| crystal | space group | system | method | result |
|---|---|---|---|---|
| bixbyite diindium trioxide | - | Y substitutional on In, charge 0, on the In site with 6 O at 2.13 to 2.23 Å, atom: In with 6 O at 2.13 to 2.23 Å, 5.1 Å from the defect | r2SCAN | ground-state partial charge on indium from Bader analysis 1.93 e; shift in the QTAIM atomic charge of In from its value in the defect-free crystal 0.00 e |
| InGaZnO4 | P2/m | Mg on Zn's site, Ga and Zn ordered in rows, charge 0 | r2SCAN | Bader partial charge q on one indium atom lying 3.6 Å from the defect center 1.93 e |